Calculations on monoclinic NaSe2Y [C2/m] with r²SCAN yield a magnetic moment per atom of 0.00 μB per atom.

Calculations on cubic Ce3In [Pm-3m] with GGA-PBE yield a formation energy of -0.20 eV per atom.

With r²SCAN, we obtain for Mo2Ni3Si [R-3m] a magnetic moment per atom of 0.19 μB per atom.

With r2SCAN+rVV10, we obtain for orthorhombic ClGeH3 [Cmc2_1] a lattice energy of 44.6 kJ/mol.

Calculations on Ba2UO2(PO4)2 [C2/m] with GGA-PBE yield a magnetic moment per atom of 0.00 μB per atom.

With r2SCAN+rVV10, we obtain for orthorhombic BiBr3 [Pnma] a formation energy of -0.78 eV per atom. Experimentally, BiBr3 (P21/c) has a formation enthalpy of -276 kJ/mol (298 K).

With r²SCAN, we obtain for monoclinic KLiS3Ti [C2/c] a ρ_calc of 2.38 g/cm3, an E_compound − E_competing phases of -1 meV per atom and an E_coh per atom of 4.24 eV per atom.

Calculations on Cs2CdTe2 [Cmc21] with GGA-PBE yield a formation energy of -0.84 eV per atom.

Calculations on tetragonal Ba(OH)Cl·2H2O [P4/nmm] with GGA-PBE yield a mean atomic volume of 13.2 Å3/atom.

Calculations on Si2H4Cl3 [P1] with r2SCAN+D4 yield a mean atomic volume of 20.7 Å3/atom.

Calculations on Sc3CoAl3Si2 [P-62m] with r²SCAN yield a bulk modulus B_0 of 115 GPa.

With AFQMC on cohesion (with the RPA's size correction), we obtain for trigonal CdO6Sb2 [P-31m] an E_coh (AFQMC) of 4.10 eV per atom and a proportion of the cohesion energy arising from correlation effects of 53 %.

With r²SCAN, we obtain for tetragonal Bi2Ca2OSr2 [I4/mmm] a modulus of rigidity of 32.3 GPa and an E of 78 GPa.

Calculations on CsK2Bi [P63mc] with r2SCAN+rVV10 yield a formation energy of -0.50 eV per atom.

Calculations on rhombohedral CoFeO3 [R3c] with r²SCAN yield a magnetic moment per atom of 0.00 μB per atom.

Calculations on rhombohedral FeK4O3 [R3] with r2SCAN+rVV10 yield a largest site-resolved magnetic moment of 3.09 μ_B, a saturation magnetization of 0.29 T and a min(E_non-FM) − E_FM of 1 meV per magnetic atom.

Calculations on orthorhombic S3Se2TeW3 [Cmc2_1] with r2SCAN+rVV10 yield a ρ_calc of 8.39 g/cm3, an E_compound − E_competing phases of 16 meV per atom and an E_coh per atom of 5.37 eV per atom.

With r2SCAN+U, we obtain for triclinic CrGaO6V2 [P1] a magnetic moment per atom of 0.00 μB per atom.

Calculations on trigonal In2MgS4 [P-3m1] with HSE yield a computed band-gap energy of 2.03 eV.

Calculations on trigonal C2CoLiO6 [P-31c] with r²SCAN yield a formation energy of -1.55 eV per atom.

With r²SCAN, we obtain for Zn2Mn3OsO8 [R-3m] a magnetic moment per atom of 0.79 μB per atom.

Calculations on tetragonal Fe2ScSi2 [I4/mmm] (spin polarization neglected) with r²SCAN yield a formation energy of -0.43 eV per atom.

Calculations on monoclinic Te3Tl2 [C2/c] with HSE06 with spin-orbit coupling yield a direct–fundamental bandgap difference ΔE_g in HSE06 with SOC of 0.44 eV.

Calculations on hexagonal CsO2Sc [P6_3/mmc] with r²SCAN yield a computed direct gap E_g^dir of 3.47 eV.

Calculations on orthorhombic Au5InK3 [Imma] with GGA-PBE yield a ρ_calc of 8.31 g/cm3, an E_compound − E_competing phases of -4 meV per atom, an E_coh per atom of 2.57 eV per atom and a density of states at the Fermi energy of 0.29 per eV per atom.

Calculations on EuIr3B2 [P6/mmm] with r²SCAN yield a mean atomic volume of 13.5 Å3/atom.

Calculations on NiOsO3(OH) [Cc] with r2SCAN+U yield a formation energy of -1.20 eV per atom.

With GGA-PBEsol, we obtain for hexagonal CoFe3Y2 [P6_3/mmc] a magnetic moment per atom of 0.98 μB per atom.

Calculations on orthorhombic Cd3Cs2Pb [Pmma] with r²SCAN yield a formation energy of -0.14 eV per atom.

Calculations on orthorhombic Al5LaNi2 [Immm] with r²SCAN yield a magnetic moment per atom of 0.00 μB per atom.

Calculations on orthorhombic AsCs2SbSn [Ima2] with r²SCAN yield a formation energy of -0.55 eV per atom.

With r2SCAN fit to orders, we obtain for tetragonal La2Mn2O2S3 [I-4m2] (transition: Néel) a Néel temperature in the mean-field approximation from a fit to the energies of magnetic configurations of 448 K, a Curie-Weiss temperature from energy mapping of -896 K and a spin-wave bandwidth (total-energy mapping method) of 68 meV.